crystal	system	method	cell length a [Å]	c-axis length [Å]	average distance from the impurity site to the 8 nearest atoms [Å]	relative variation of the volume per atom [%]
NiAs-type PtSn	Pt-site Ti (TiPt), substituted fraction x = 1/16	r2SCAN	4.148	5.491	2.783	0.816